Computed values

r²SCAN gives a (100) slab of CoGaV6 (Pm-3, cubic) (terminated by a half layer of V, with V2Ga beneath) a workfunction of 4.20 eV.
r²SCAN gives the (110) surface of SrRu4Sb12 (Im-3) (ending in half a plane of Sb over Sb) a workfunction of 4.60 eV.
r²SCAN predicts that a (100) slab of Sc8Te3 (C2/m, monoclinic) (Sc-terminated, with Sc and Sc beneath) has a workfunction of 3.48 eV.
r²SCAN gives a (110) slab of BLaNNi (P4/nmm, tetragonal) (terminated by a half layer of Ni, with LaBN beneath) a workfunction of 2.75 eV.
r²SCAN predicts that a (102) slab of CuZn3Zr2 (Pmm2, orthorhombic) (terminated by 2 Zn, with Zr beneath) has a workfunction of 4.08 eV.
r²SCAN predicts that the (10-11) surface of MnFe3 (P63/mmc) (ending in MnFe over MnFe) has a workfunction of 3.88 eV.
r²SCAN gives a (10-10) slab of AuSiTh (P-6m2, hexagonal) (Th-terminated, with Si beneath) a workfunction of 2.67 eV.
r²SCAN gives a (110) slab of SeZr2 (Pnnm, orthorhombic) (Se-terminated, with Zr, SeZr2 (out of Zr2Se2) and Zr beneath) a workfunction of 3.70 eV.
r²SCAN gives a (111) slab of AlMn4Zr (F-43m, cubic) (terminated by 3 Mn, with Zr beneath) a workfunction of 4.36 eV.
r²SCAN gives a (101) slab of RhScSi2 (Pnma, orthorhombic) (Sc-terminated, with Si beneath) a workfunction of 4.46 eV.
r2SCAN+rVV10 gives a (211) slab of anti-Th3P4-type Bi3La4 (La-terminated, with La and Bi beneath) a workfunction of 2.50 eV.
r²SCAN predicts that a (110) slab of Cu3O4Y (Pm-3n, cubic) (Cu-terminated, with YO2 beneath) has a workfunction of 5.15 eV.
r²SCAN gives a (101) slab of CoGdSi3 (I4mm, tetragonal) (Si-terminated, with Si and Co beneath) a workfunction of 4.77 eV.
r²SCAN predicts that a (10-11) slab of C2Nb4PSn (P-6m2, hexagonal) (Nb-terminated, with C beneath) has a workfunction of 3.52 eV.
r²SCAN gives a (01-18) slab of MgY3Zn4 (R-3m, rhombohedral) (Y-terminated, with YMgZn4 beneath) a workfunction of 3.53 eV.
r²SCAN predicts that a (210) slab of N4NbTi3 (Pm-3m, cubic) (TiNbN2-terminated, with Ti2N2 beneath) has a workfunction of 2.95 eV.
r²SCAN predicts that a (110) slab of Nb6PdRu (Pm-3, cubic) (terminated by 2 Nb, with 2 Nb and 2 Nb beneath) has a workfunction of 3.78 eV.
r²SCAN gives a (103) slab of As2Co2La (I4/mmm, tetragonal) (Co-terminated, with As beneath) a workfunction of 3.93 eV.
r²SCAN gives a (100) slab of AsCCr3 (Cmcm, orthorhombic) (AsCCr3-terminated, with AsCCr3 beneath) a workfunction of 4.32 eV.
r²SCAN predicts that a (011) slab of La3Pd5Si (Imma, orthorhombic) (La-terminated, with 2 Pd beneath) has a workfunction of 3.15 eV.
r²SCAN gives a (11-21) slab of AlNiY (P-62m, hexagonal) (Al-terminated, with Ni beneath) a workfunction of 4.01 eV.
r²SCAN gives a (010) slab of B6Lu2Ni3 (Cmmm, orthorhombic) (Lu-terminated, with Lu beneath) a workfunction of 2.89 eV.
r²SCAN predicts that a (110) slab of Bi7C12Fe8La21 (Fm-3m, cubic) (terminated by 2 Bi, with 2 La and 4 La beneath) has a workfunction of 3.00 eV.
r²SCAN gives a (110) slab of Pt3V (Pm-3m, cubic) (terminated by 2 Pt, with VPt beneath) a workfunction of 5.02 eV.
r2SCAN+rVV10 predicts that a (001) slab of Se7Sn5 (C2/m, monoclinic) (Se-terminated, with Sn beneath) has a workfunction of 4.87 eV.
r²SCAN predicts that a (010) slab of B4MnVW2 (Pmm2, orthorhombic) (W2B2-terminated, with VMnB2 beneath) has a workfunction of 4.80 eV.
r2SCAN+rVV10 predicts that a (10-1) slab of tantalum triselenide (TaSe3) (P21/m, monoclinic) (Se-terminated, with Se and Se beneath) has a workfunction of 5.22 eV.
r²SCAN predicts that a (110) slab of Al16Ru7Zr6 (Fm-3m, cubic) (terminated by 2 Al, with 2 Zr beneath) has a workfunction of 4.20 eV.
r²SCAN gives the (132) surface of Cu2SnO3 (Imm2) (ending in SnO (out of SnO2) over CuO) a workfunction of 4.83 eV.
r2SCAN+rVV10 gives a (10-11) slab of Se3SiTe4Y8 (R-3m, rhombohedral) (terminated by a half layer of Y, with Te2Se2, 2 Y and 2 Y beneath) a workfunction of 2.66 eV.
r²SCAN gives a (100) slab of CuZr3 (P4/mmm, tetragonal) (terminated by a half layer of Zr, with ZrCu beneath) a workfunction of 3.74 eV.
r²SCAN gives a (100) slab of LaRhSi (P213, cubic) (Rh-terminated, with La beneath) a workfunction of 3.24 eV.